DFT results

We ran r²SCAN on amorphous Ni60B25Fe15 (remark: a learned potential made the glass) and found that its density is 8.04 g/cm³. We ran HSE on amorphous Al70Ta19Si11 oxide (remark: a learned potential made the glass) and found that its calculated gap with tail states is 5.136 eV. When Hf0.87Ta0.13O2.06 glass is calculated with r2SCAN+rVV10 (remark: a learned potential made the glass; this method failed its lab check; its conductivities tend to be low), the Allen-Feldman thermal conductivity (600 K) is 0.980 W/(m K). We ran r2SCAN with HSE06's shift on silicon barium oxynitride glass (Ba/(Si+Ba) = 0.36, N/(N+O) = 0.49) (remark: a learned potential made the glass) and found that its calculated Tauc gap is 4.412 eV and its refractive index at 633 nm is 1.843.